amorphous InGaZnO4 of low density (5.53 g/cm³), defect-free, quenched sample 7 by r2SCAN ΔSCF (remark: such values missed their lab check; a learned potential made the glass) -> shift of the mean ΔBE (O 1s − In 3d) from its value in crystalline In₂O₃ 0.04 eV, change in mean [BE(O 1s) − BE(Ga 2p)] vs. crystalline β-Ga₂O₃ -0.34 eV, shift of the mean ΔBE (O 1s − Zn 2p) from its value in crystalline ZnO -0.38 eV
AlN (space group P6₃mc, #186), inversion domain boundary of the type IDB* on (10-10), p = 10×10²⁰ cm⁻³ by HSE06 on r2SCAN geometries (remark: not checked against measurements; the cell has little or no gap) -> fault energy per unit area 230 mJ/m²
Au_5 on bare β-Mo₂N-type tetragonal W₂N(001), no reaction with the surface by r2SCAN+rVV10 (remark: this method missed its lab check; the slab's magnetism may be an artefact; the surface is metastable, as it has a lower form) -> energy of the heaped or upright form less the flat-lying form 2.26 eV
cyclo[CCH₂CHCHCHCHCHCH]* on Si-terminated PtSi(011) (lattice axes b < a < c) by rev-vdW-DF2 -> sum of net atomic Bader charges over the adsorbate -1.18 e, work function change upon adsorption at one adsorbate per 1.58 nm² -0.45 eV, ω_max of the adsorbate (harmonic) 3050 cm^-1
gaseous IrBr, name: iridium monobromide by r2SCAN-D4//ωB97X-D3(BJ) (remark: the singlet is spin-contaminated, so the true gap is probably about twice this) -> triplet-to-singlet electronic energy change 0.36 eV
CoSi₂(111) (bare, Si-Co-Si termination), C atom (bonded to 3 H and N; one of 8 alike) of intact adsorbed Sn(NMe2)4, surface coverage 0.91 nm⁻² by r2SCAN on r2SCAN+rVV10 geometries (remark: partly dissociated, with a bond stretched by over 18%; at best metastable, as a reacted form is lower) -> Bader atomic charge q(C) in the electronic ground state 0.27 e, Bader charge of C with the core hole (hole charge included) -0.79 e, adsorbate's uptake of Bader electrons in response to core ionisation (overstates the charge transfer) 0.50, CLS_max − CLS_min for C 1s over like atoms (initial state) 0.26 eV
gas-phase ligand-exchange reaction NbCl₅ + SiH₂Cl₂ → NbHCl₄ + SiHCl₃ by transition-state theory with Eckart tunneling on CCSD(T)//ωB97X-D3(BJ) (remark: not checked against measurements; its basis overbinds saddles with such heavy atoms, so the barrier is probably too low) -> base-10 logarithm of the limiting high-pressure rate constant k∞ in cm³ molecule⁻¹ s⁻¹ at 100 °C -24.7, base-10 logarithm of the limiting high-pressure rate constant k∞ in cm³ molecule⁻¹ s⁻¹ at 200 °C -22.6, base-10 logarithm of the limiting high-pressure rate constant k∞ in cm³ molecule⁻¹ s⁻¹ at 300 °C -21.3, base-10 logarithm of the limiting high-pressure rate constant k∞ in cm³ molecule⁻¹ s⁻¹ at 400 °C -20.3
bimolecular gas-phase abstraction step SiH₃ + SiH₂Cl₂ → SiH₃Cl + SiH₂Cl by transition-state theory with Eckart tunneling on ωB97M-V//ωB97X-D3(BJ) -> log10 of the per-collision reaction probability at 100 °C in the high-pressure limit -14.6, log10 of the per-collision reaction probability at 200 °C in the high-pressure limit -12.3, log10 of the per-collision reaction probability at 300 °C in the high-pressure limit -10.9, log10 of the per-collision reaction probability at 400 °C in the high-pressure limit -9.8
OH-terminated amorphous SiO₂ (4.1 OH nm⁻²), C atom (in C8H25MoN4; bonded to 3 H and N; one of 8 alike) of reacted Mo(NMe2)4 (turned into C8H25MoN4 (with H from the slab, on O)), surface coverage 0.69 nm⁻² by r2SCAN ΔSCF on r2SCAN+rVV10 geometries (remark: its lab check passed, but had no case like this; one small patch, and a learned potential made the glass; the surface is metastable, as it has a lower form; other products may be lower) -> C 1s XPS binding energy referred to the vacuum level of the surface before adsorption and calibrated to a single measured peak 290.32 eV
Ru(cymene)(chd) adsorbed on Ru(0001), chd: 1,3-cyclohexadiene, cymene: p-cymene by r2SCAN+rVV10//rev-vdW-DF2 (remark: the same calculation in rev-vdW-DF2 missed its lab check on binding energies) -> adsorption free energy in the harmonic approximation at 200 °C and 10 Pa -0.99 eV, adsorption free energy in the harmonic approximation at 300 °C and 10 Pa -0.69 eV, adsorption free energy in the harmonic approximation at 400 °C and 10 Pa -0.39 eV
gas-phase dissociative electron attachment e⁻ + AlH3(PMe3) → AlH2(PMe3)⁻ + H by CCSD(T)//ωB97X-D3(BJ) (remark: not checked against measurements) -> thermochemical threshold at 0 K 3.02 eV
GaN, N-on-Ga antisite defect (N_Ga), charge 0, atom: N with 3 Ga at 1.84 Å, 2.7 Å from the defect by HSE06 ΔSCF on r2SCAN geometries (remark: such values missed their lab check) -> N 1s BE shift vs. pristine crystal -1.82 eV
Mo(110) (clean surface), surface Mo atom (bonded to 10 Mo, and to Cl of the adsorbate; level with the adsorbate-free surface's top heavy atom; one of 2 alike) beside intact adsorbed AlCl3, surface coverage 0.89 nm⁻² by r2SCAN+rVV10 (remark: at best metastable, as a reacted form is lower) -> length of the shortest molybdenum–molybdenum bond 2.67 Å, longest Mo–Mo bond 3.21 Å, Mo–Cl(ads) bond length 2.58 Å
clean Si(111)-2×2 with adatoms, band of the Si-Si stretch of SiH3 bonded to Si (mixed with the motion of the slab's own bonds; one mode per cell) at the reacting site after the step SiH4(g) → SiH3* + H* (at an adatom and the nearest rest atom (bare Si and bare Si)), cell area 1.5 nm² by GGA-PBEsol (remark: the product may have lower forms) -> average length of the bonds undergoing the stretching vibration 2.339 Å
Al(CH3CH(CH2)CH3)2Cp adsorbed on Al-terminated RuAl(100) by optB88-vdW//rev-vdW-DF2 (remark: the same calculation in rev-vdW-DF2 missed its lab check on binding energies) -> adsorption free energy in the harmonic approximation at 200 °C and 10 Pa -0.38 eV, adsorption free energy in the harmonic approximation at 300 °C and 10 Pa -0.04 eV, adsorption free energy in the harmonic approximation at 400 °C and 10 Pa 0.29 eV
beta-Si₃N₄, Mg replacing Si (Mg_Si), total spin moment of 2 μB in the 0 charge state and 1 μB in the -1 charge state by HSE (remark: from an extrapolated curve; such values missed their lab check) -> structural relaxation energy of the q = 0 state from the atomic positions of the q = -1 state 0.55 eV, Huang–Rhys factor for lattice relaxation after the charge-state change -1 → 0, evaluated in charge state 0 8.0
one Ni atom on free-standing graphene with a trivacancy by RPBE on r2SCAN+rVV10 geometries (remark: the same calculation in r2SCAN+rVV10 missed its lab check) -> E_ads at the most favorable site, referenced to the isolated atom, positive for binding 5.74 eV, energy at the global minimum site vs. adatom on the pristine sheet -4.99 eV
[TeO₂(OH)]⁻(aq), singlet, trigonal-pyramidal structure by B3LYP-D4/C-PCM with no outer waters -> highest harmonic frequency 3721 cm^-1
amorphous oxide with a metal composition of In:Ga:Zn = 1:3:6, Zn atom (with a share of the trapped electrons; neighbours O at 1.98, 2.04 and 2.08 Å; nearest metal Zn at 2.71 Å; 1.64 Å from the defect) at an O vacancy (charge 0; the missing O was bonded to 1 In and 2 Zn; nearest metals Zn at 1.6 Å, Zn at 1.7 Å, In at 1.9 Å, Zn at 3.0 Å and Zn at 3.0 Å) by r²SCAN (remark: such values missed their lab check; a learned potential made the glass) -> electric quadrupole interaction constant C_Q(⁶⁷Zn) 12.9 MHz, ηQ 0.63
2×1-reconstructed Si₀.₅Ge₀.₅(100) surface, one H per dimer atom, after 6.5 H per square nanometre are replaced by Cl, removal of one surface atom as GeCl(g), 1.23 nm² surface cell by r2SCAN+rVV10 (remark: not checked against measurements; an upper bound; one random arrangement of the alloy) -> energy of removal at the most favourable site found, using surface ligands where any are needed 5.09 eV
one N atom replacing one O atom in amorphous In-Ga-Zn oxide (In:Ga:Zn atomic ratio 3:1:1), on a fourfold-coordinated O site with Zn (2.00, 2.06 Å) and In (2.12, 2.21 Å) neighbors in the defect-free host by HSE (remark: a learned potential made the glass; not checked against measurements, and a related check on crystals missed; the RPA puts such levels lower in energy; one site in one model) -> (1+/1-) thermodynamic transition level below the conduction band edge 0.56 eV
the reaction CH3N(CH2)CH3* → CH3N(CH2)CH2* + H* on Al/Ir-terminated IrAl(110) by harmonic transition-state theory on r2SCAN+rVV10//rev-vdW-DF2 (remark: the same calculation in rev-vdW-DF2 missed its lab check on barriers) -> log10 of the forward rate coefficient in s⁻¹ at 200 °C 9.2, log10 of the forward rate coefficient in s⁻¹ at 300 °C 9.8, log10 of the forward rate coefficient in s⁻¹ at 400 °C 10.2, log₁₀(k_−1/s⁻¹), reverse step, per site with θ = 1 for each reacting adsorbate, T = 300 °C 3.4
an O vacancy in amorphous In-Zn oxide (In:Zn = 1:1), 162-atom sample no. 3, Fermi level at the conduction band minimum, against ½O2 by HSE (remark: a learned potential made the glass; not checked against measurements) -> formation energy at the most stable site in charge state +2 1.25 eV, formation energy at the most stable site in charge state 0 2.59 eV
bare Cu2O(111), ordered monolayer of the carboxylic acid C3H6O2 (R-COOH → RCOO* + H*, R = ethyl, H* on a surface anion), 4.84 molecules per nm², 3 per cell by r2SCAN+rVV10 on rev-vdW-DF2 geometries (remark: not checked against measurements; a non-stoichiometric surface may be more stable; not every molecule is bonded to the surface; protons moved, so the layer isn't quite the equation's product; includes a rearrangement of the surface) -> energy change per molecule on reaction of the gas with the uncoated surface (negative if energy is released) -1.53 eV